MnNiSi (P63/mmc): calculated and measured properties

Lattice constant c: calculated: PBEsol 5.045 Å | lab: 5.38 Å (hexagonal Ni2In type, 1273 K)
Lattice constant a: calculated: PBEsol 3.907 Å | lab: 4.04 Å (hexagonal Ni2In type, 1273 K)